Calculated properties

harmonic transition-state theory on RPBE//rev-vdW-DF2 gives the reaction Mo((CH3)3CN)2(N(CH3)2)2* → Mo((CH3)3CN)2(CH3NCH2)(N(CH3)2)* + H* on Mo(321) precovered with 5.4 Si per nm² (1.67 nm² cell) (remark: may be too fast, as any rise to the separated fragments isn't counted; the reactant is unbound in this method, so this means little) a log10(kf/s⁻¹) at 200 °C of 9.1, a log10(kf/s⁻¹) at 300 °C of 9.9 and a log10(kf/s⁻¹) at 400 °C of 10.5.